| compound | system | functional | remark | energy of the transition state less that on the clean surface, both relative to the gas [eV] |
|---|---|---|---|---|
| reaction Ru(PhEt)(chd)* → Ru(cyclo[C(CHCH3)CHCHCHCHCH])(chd)* + H* on Ru(0001) precovered with 7.5 NH per nm² | 1.59 nm² cell, PhEt: ethylbenzene, chd: 1,3-cyclohexadiene | optB88-vdW//rev-vdW-DF2 | the same calculation in rev-vdW-DF2 missed its lab check on clean surfaces' barriers; it binds differently on the clean surface | 1.18 |